1. hafnium zirconium oxide HfZrO4 (No. 2), copper on the zirconium site, alloy with ordered site occupancies: hybrid DFT (HSE06) nearest-neighbour Cu–O distance, charge state -1 1.93 Å, off-center displacement of Cu (charge state -1) 0.27 Å, nearest-neighbour Cu–O distance, charge state -2 1.90 Å, off-center displacement of Cu (charge state -2) 0.68 Å, nearest-neighbour Cu–O distance, charge state -3 1.95 Å, off-center displacement of Cu (charge state -3) 0.90 Å